Simulation summary

substitutional P on the Ni site at the Σ7(321)[-111] symmetric tilt grain boundary in CsCl-type NiAl, 3.26 solute atoms per nm² by DFT (r2SCAN) (remark: the solute changed the boundary's structure) → smallest distance between an phosphorus atom and any nickel atom 2.23 Å, smallest distance between an phosphorus atom and any aluminum atom 2.45 Å, Bader partial charge on the P solute -1.46 e, segregation-induced normal expansion of the grain boundary, relative to the undecorated boundary 0.29 Å